Computed values

## Ba$_{2}$PuO$_{6}$ (space group C2/m, no. 12)
r2SCAN results
saturation magnetisation μ_0M_s: 0.15 T